| compound | space group | case | method | largest spin moment on one atom [μB] |
|---|---|---|---|---|
| (11-20) KGdS2 surface | R-3m | 8.1 Å thick film | DFT-PBEsol | 6.784 |